Calculated properties

With PBEsol on r2SCAN geometries, we obtain for amorphous Zn2SiO4 with one added Ag atom (electron chemical potential at midgap) (remark: not checked against measurements; a learned potential made the glass) a q of the most stable charge state of 1 e.
Calculations on a C atom (in C4F6; bonded to 2 F and 2 C; one of 2 alike) of reacted hexafluorobutadiene (rearranged) on bare anatase TiO2(101) (coverage 0.86 per nm²) with PBEsol ΔSCF on r2SCAN+rVV10 geometries (remark: not checked against measurements; other products may be lower) yield a C 1s XPS chemical shift referenced to the C atom bonded to C and 2 F in the free C4F6 molecule of 0.20 eV.
With DD-PBE0 + transition-state theory with r2SCAN prefactors, we obtain for a substitutional fluorine impurity (F_O) in an amorphous oxide of In and Zn in the atomic ratio 1:1 (averaged over sites) (remark: a learned potential made the glass; not checked against measurements; a lower hop is often missed; one hop doesn't show how mobile it is) a log10 of the F hopping rate in s⁻¹ over the lowest barrier, charge state +1, at 100 °C of -10.8, a log10 of the F hopping rate in s⁻¹ over the lowest barrier, charge state +1, at 250 °C of -3.9 and a log10 of the F hopping rate in s⁻¹ over the lowest barrier, charge state +1, at 400 °C of -0.1.
Calculations on a Si vacancy near the SiO2/relaxed Si0.25Ge0.75(001) interface (1.0 Å into the Si0.25Ge0.75 from interface 1, at a site bonded to 1 Ge + 1 O + 2 Si) with HSE06 (remark: one site in one model; a nearby site is lower; a lower state of another sort isn't counted; includes a wider rearrangement of the stack; its rebonding leaves an atom further out short of a bond; this method missed its lab check) yield an effective Hubbard correlation energy U of the defect at charge +1 of 0.39 eV and an effective Hubbard correlation energy U of the defect at charge 0 of 0.60 eV.
Calculations on the band of the rock of CH3 bonded to N (the 3rd highest in wavenumber of 3 such; 6 modes per cell) at the reacting site after the step O-H* + Hf(NMe2)4 → O-Hf(NMe2)3* + HNMe2 on Si0.5Ge0.5(100), with OH on each dimer's Si and H on its Ge, on alternate sides of the row (cell area 1.2 nm²) with r2SCAN+rVV10 (remark: one random arrangement of the alloy; the product may have lower forms) yield a ν̃_harm of the band's lowest-wavenumber component of 1075 cm-1 and a highest harmonic frequency in the band of 1098 cm-1.
With LDA on r2SCAN+rVV10 geometries, we obtain for a shorted capacitor of wurtzite AlN (0001) between NiAl(110) electrodes (8 cation planes thick, CsCl-type NiAl strained to fit the film, abrupt single-domain model, polarized from bottom to top, with one N moved from the film's outermost layer into the electrode at the bottom interface, one per 42 Å², neutral cell) (remark: not checked against measurements; the electrode is strained by up to 6.0%; an electrode reconstructed) an energy change on moving that nitrogen atom into the electrode of 3.77 eV.
Calculations on a shorted capacitor of tetragonal (P4mm) PbZr0.5Ti0.5O3 (001) between Ru(0001) electrodes (11 cation planes thick, ending in (Zr,Ti)O2, ordered alloy, hcp Ru strained to fit the film, abrupt single-domain model) with PBEsol with a finer k-mesh on r2SCAN+rVV10 geometries (remark: the same calculation in r2SCAN+rVV10 missed its lab check; includes any change in the interface's bonding) yield a change in electron barrier height on polarisation reversal (pointing away from the electrode minus towards it) of 0.25 eV.
With HSE06 on r2SCAN geometries, we obtain for an In atom (bonded to 4 O; to 5 O without the defect; 1.93 Å from the defect) at an O vacancy (charge 0; the missing O was bonded to 2 In and 1 Zn; nearest metals Zn at 1.2 Å, In at 1.9 Å, In at 2.1 Å, Zn at 3.2 Å and Zn at 3.4 Å) in non-crystalline In-Zn oxide of metal composition In:Zn = 1:3 (remark: such values missed their lab check, which had only other elements; a learned potential made the glass) a ¹¹⁵In quadrupolar coupling constant C_Q of -322 MHz.